DFT results

| Compound | Symmetry | Functional | Theoretical energy gap [eV] |
|---|---|---|---|
| CdLi2Te2 | P2_1/m | BLYP | 0.39 |